formula & system & functional & remark & O 1s core-level binding energy shift relative to the O average in the defect-free film [eV] \\
\hline
amorphous indium-zinc oxide (1:1 In:Zn) & O atom (neighbours Zn at 1.95 Å (which has 3 O), In at 2.06 Å (4 O), In at 2.12 Å (5 O); 2.58 Å from the defect) at interstitial H (charge -1; as H on metal; nearest metals Zn at 1.6 Å, In at 2.1 Å, In at 2.3 Å, Zn at 2.6 Å and Zn at 3.1 Å) & LAK ΔSCF on r2SCAN geometries & not checked against measurements; a learned potential made the glass; usually not the lowest form at this charge; includes a lasting rearrangement of the glass; without the cell's charged background, about 0.2 eV higher per unit of positive charge & -0.34 \\